First-principles data

Calculations on BCl3 (T = 100 °C) with B3LYP-D3(BJ) yield an oxide-surface transition-state energy of 0.34 eV and an energy of reaction on the oxide of -0.72 eV.